First-principles data

crystal  space group  case  theory  remark  result
Sr2HfZrO6  P4/mmm  -  r2SCAN  doubtful  hole eff. mass (directional harmonic avg.) 1.299 m0
Fe5Pt2Ni4Ag  No. 25  -  EAM (force field)  -  polycrystalline shear modulus in the Voigt-Reuss-Hill approximation 28.89 GPa; polycrystalline Young's modulus (Hill) 80.96 GPa; Voigt-Reuss-Hill Poisson ratio ν_VRH 0.401; polycrystalline longitudinal sound velocity 3.910 km/s; v_t (polycrystal) 1.587 km/s; elastic-constant Debye temperature T_D 232.3 K
WVO4  No. 65  under uniaxial strain of -1% in the [010] direction  PBE  -  volume per atom 10.8 Å^3/atom
KLaHfTiO6  No. 216  -  SevenNet-l3i5 (machine-learned potential)  -  volume per atom 13.1 Å^3/atom
Hf2ZrS3Se3  No. 156  (0001)-plane biaxial strain: +1.5%, cell clamped out of plane  r2SCAN+D3(BJ)  -  calculated band gap 0.72 eV
AlIn3O6  No. 146  -  PBE  -  effective mass of electrons 0.19 m0
NaNbO2S  No. 123  at 15 gigapascals  SCAN  -  effective mass of electrons 0.25 m0
MgCoTi2O6  No. 146  -  PET-OMat-S (machine-learned potential)  -  volume per atom 10.6 Å^3/atom